Task: estimate the DFT-r2SCAN result for Ta as a dilute alloying solute in YHfN$_2$ (yttrium hafnium nitride) (No. 166).
Answer: Hf-site substitutional solution enthalpy of Ta -0.29 eV, enthalpy of solution of Ta substituting for Hf at the solubility limit 0.56 eV and volume change per Ta atom substituting for Hf -2.9 Å³